- Au1 Mg2 Zn1 in P21/m, monoclinic: r2SCAN meta-GGA absorption of a small sphere in water (400 to 700 nm) 13 μm²/μm³, absorption of a small sphere in water (700 to 1350 nm) 2.7 μm²/μm³
- C7H11MnN5O7 in P-1, triclinic: r2SCAN+rVV10 mean spins with what they induce (Mn) 5 μB
- C1 Sn1 Ta1 Ti1 in P-6m2, hexagonal: r2SCAN meta-GGA states at Fermi level with spin-orbit coupling 0.57 per eV per atom
- Na3 S8 Y3 Zr1 in R-3m, rhombohedral: HSE06 hybrid DFT calculated band gap 2.8 eV
- Sc6Rh2Sn in Immm: r2SCAN meta-GGA states at the Fermi level 0.73 per eV per atom
- nickelpicromerite (K2Ni(SO4)2·6H2O): r2SCAN+U net moment 0.1 μB per atom
- MgHf2Pt2 in P4/mbm: r2SCAN meta-GGA interband ε2 (3 eV) 13, interband ε2 (5 eV) 8.2
- Ba3 Pd1 Sn3 in C2/m, monoclinic, 119Sn Mössbauer spectrum: r2SCAN meta-GGA mean isomer shift against CaSnO3 or SnO2 2.01 mm/s
- Cu1 Ni2 Sc1 in I4/mmm, tetragonal: r2SCAN meta-GGA states at the Fermi level 0.33 per eV per atom
- B2 Co3 Sr1 in P6/mmm, hexagonal: r2SCAN meta-GGA interband ε2 (3 eV) 12, interband ε2 (5 eV) 5.9
- Pd6BeSb2 in P-62m: r2SCAN meta-GGA states at Fermi level with spin-orbit coupling 0.26 per eV per atom
- Au1 Br8 Na6 in I4/mmm, tetragonal: HSE06 hybrid DFT sizes of the largest moments within atomic spheres (Au) 0.41 μB, sizes of the largest moments within atomic spheres (Br) 0.11 μB